Y$_{6}$FeCu$_{3}$ (space group P-6, no. 174) was studied in PBE+rVV10L, where its DOS within ~0.4 eV of E$_{F}$ equals 1.122 states/eV per atom, its degree of spin polarisation around E$_{F}$ equals -4.64 % and its maximum site-projected spin moment equals 1.658 μ_B.